When Cr₂Nb₂CN(010) surface [#11] (6.1 Å thick film) is calculated with HSE06 (remark: doubtful), the calculated band gap Eg is 0.0 eV. We ran PBE on intermetallic RhCo [#187] and found that its average DOS within approximately ±0.4 eV of the Fermi level is 1.200 states/eV per atom, its spin polarization near the Fermi level is -17.23 % and its largest single-site spin moment (m_max) is 1.970 μ_B. When a (112̄0)-oriented surface of titanium gallium arsenide (Ti₂GaAs₃) [#187] (5.4 Å thick film) is calculated with r2SCAN, the WF is 4.7 eV. When SnMg₂SiN₄(100) surface [#82] (4.7 Å thick film) is calculated with HSE06@PBE, the calculated band gap Eg is 1.7 eV. We ran PBEsol on a titanium-on-molybdenum substitution (Ti_Mo) (6-fold site) in niobium molybdenum aluminum carbide (Nb₃Mo₃Al₂C₄) [#164] (Ti doping level: 11.1%) and found that its average DOS within approximately ±0.4 eV of the Fermi level is 0.416 states/eV per atom. When Ag2CdSn [P21/m] is calculated with PBE, the formation enthalpy is 0.0 eV per atom. We ran PBEsol on B1 yttrium monosulphide(001) surface (21.8 Å thick film) and found that its WF is 2.5 eV. Experimentally, TiO2 (P42/mnm) has a band gap of 3.05 eV (rutile, approximate). When rutile (titanium(IV) oxide) is calculated with rSCAN, the calculated width of the largest electronic gap close to EF is 2.182 eV and the calculated gap between the highest occupied and lowest unoccupied levels is 2.182 eV. When intermetallic Nb₂CoCuSn₂(112̄0) surface [#156] (8.7 Å thick film) is calculated with PBE, the WF is 4.5 eV. When intermetallic CaHfPt₂(010) surface [#38] (8.5 Å thick film) is calculated with LDA, the surface formation energy is 1.5 J m⁻². We ran PBE on Pt substituting for Ni in Fe3Co2Ni [P-3m1] (1 in 6) and found that its average DOS within approximately ±0.4 eV of the Fermi level is 1.020 states/eV per atom, its spin polarization near the Fermi level is -70.66 %, its total magnetic moment per cell is 74.77 μ_B and its largest single-site spin moment (m_max) is 2.803 μ_B. When a neutral N vacancy in WN [P3m1] (under +1% of biaxial strain in the (0001) plane, 36-atom cell) is calculated with SCAN, the average DOS within approximately ±0.4 eV of the Fermi level is 0.445 states/eV per atom. We ran r2SCAN on Hf6ZrC4N3 [R3m] and found that its average DOS within approximately ±0.4 eV of the Fermi level is 0.190 states/eV per atom. We ran rVV10 on a 2D slab of MgSiTe₃ [#160] (3L) (remark: doubtful) and found that its WF is 5.7 eV. We ran PBEsol on TiGeO₄(010) surface [#65] (6.4 Å thick film) and found that its surface formation energy is 0.8 J m⁻². When C substituting for Ge in Ge [Ia-3] (1 in 32) is calculated with LDA, the a-axis length is 6.801 Å, the mean dopant-site bond length (CN = 4) is 2.042 Å and the per-atom volume change ΔV/V0 is -3.638 %. We ran PBE on a 2D slab of GaS (gallium monosulfide) and found that its a-axis length is 3.645 Å, its lattice constant b is 6.311 Å, its average nearest-neighbor distance ⟨dNN⟩ is 2.372 Å, its geometric thickness (center to center of the outermost atoms) is 4.669 Å and its average bond length from Ga to its 4 closest atoms is 2.399 Å. When undoped Si3N4 (amorphous) is measured, the band gap is 5.0 eV (approximate value). When an oxygen-on-nitrogen substitution (O_N) (site 1 of 2) in β-trisilicon tetranitride (site fraction 1/16) is calculated with PBEsol (remark: doubtful), the calculated width of the largest electronic gap close to EF is 3.853 eV. When the (11-20) surface of ScCuS2 [P3m1] (5.6 Å film) is calculated with PBE, the average nearest-neighbor distance ⟨dNN⟩ is 2.315 Å, the film thickness (nucleus to nucleus) is 3.981 Å and the minimum interatomic distance is 2.215 Å. We ran LDA on a sheet of InS [R3m] (1 layer) and found that its E_vac − E_VBM is 6.4 eV. We ran PBE on a (001)-oriented surface of GeSb (germanium antimonide) [#225] (5.7 Å thick film) and found that its average DOS within approximately ±0.2 eV of the Fermi level is 0.369 states/eV per atom. We ran PBEsol on intermetallic TaW(100) surface [#65] (9.7 Å thick film) (remark: doubtful: it includes the strain energy of another functional's geometry) and found that its surface formation energy is 4.0 J m⁻². We ran PBE on Sb substituting for W in a sheet of WTe2 (1 in 12) (remark: doubtful) and found that its total magnetic moment per cell is 1 μ_B. When B11 CuTi(001) surface (11.8 Å thick film) is calculated with EAM (force field), the surface formation energy is 1.8 J m⁻².